Calculated properties

We ran GLLB-SC on CsLi3O2 [P-3m1] and found that its conduction-band effective mass is 0.58 m0.
We ran GGA-PBE on HfRbCsCl6 [F-43m, #216] (remark: doubtful) and found that its harmonic mean of the directional hole effective masses is 2.170 m0.